bare (0001) surface of β-Si3N4, band of the symmetric C-H stretch of CH3 bonded to C (3 modes per cell) at the reacting site after the step Hf(NEtMe)4 → Hf(NEtMe)3* + NEtMe*, cell covering 1.5 square nanometres
functional: r2SCAN+rVV10
remark: such values missed their lab check in r2SCAN+rVV10; the product may have lower forms
harmonic wave number of the lowest-energy mode in the band: 3004 cm^-1
maximum harmonic wavenumber among the band's modes: 3022 cm^-1
vibrational wavenumber (harmonic, probing field normal to the surface): 3010 cm^-1
harmonic vibrational frequency (E ∥ surface): 3016 cm^-1

Si(100)-(2×1) surface made up of H–Si–Si–OH dimers with all OH groups on one side of the row, band of the Si-O stretch of OH bonded to Si (4 modes per cell), cell covering 1.2 square nanometres
functional: r2SCAN+rVV10
harmonic wave number of the lowest-energy mode in the band: 800 cm^-1
maximum harmonic wavenumber among the band's modes: 829 cm^-1

amorphous SiO2 with 4.1 OH per nm², band of the rock of CH3 bonded to C (mixed with the C-C stretch of CH3 bonded to C; rock of CH3 bonded to N; the lower in wavenumber of 2 such; 2 modes per cell) at the reacting site after the step O-H* + O-Hf(NEtMe)3* → (O)2Hf(NEtMe)2* + HNEtMe (earlier: Hf(NEtMe)4 binds at O-H and loses NEtMe as HNEtMe), 1.5 nm² cell
functional: r2SCAN+rVV10
remark: such values missed their lab check in r2SCAN+rVV10; one small patch, and a learned potential made the glass; the product may have lower forms
harmonic wave number of the lowest-energy mode in the band: 899 cm^-1
maximum harmonic wavenumber among the band's modes: 905 cm^-1
vibrational wavenumber (harmonic, probing field normal to the surface): 904 cm^-1
harmonic vibrational frequency (E ∥ surface): 899 cm^-1